{"compound": "pristine RuAl (110) facet", "system": "surface Ru atom (bonded to 6 Al and 4 Ru, and to F of the adsorbate; level with the adsorbate-free surface's top heavy atom) beside reacted XeF2 (split into Xe (on Ru), F (on Al) and F (on Al and Ru)), coverage 1.00 per nm²", "method": "RPBE ΔSCF on r2SCAN+rVV10 geometries", "remark": "its lab check passed, but had no case like this; other products may be lower", "core-level Ru 3d5/2 binding-energy shift (relative to the substrate's own line) [eV]": -0.15}